Compound  Symmetry  Case  Functional  Remark  Result
cubic Ir1 Sn2  Fm-3m  In dopant on a Sn site, site fraction 1/16  r²SCAN  -  substitution energy E_sub 0.0 eV
monoclinic Mo3 Nb2 Ta1 W3  Cm  -  r²SCAN+D3(BJ)  doubtful: it includes the strain energy of another functional's geometry  E_f -0.1 eV/atom